crystal  symmetry  method  net magnetization [μ_B/atom]
Y4ZrN5  I4/m  r²SCAN  0.0
Cu2SiSe3  Cc  r2SCAN+rVV10  0.0
Co2V2O7  P2_1/c  r²SCAN  0.0
ScP5O14  Pnma  r²SCAN  0.0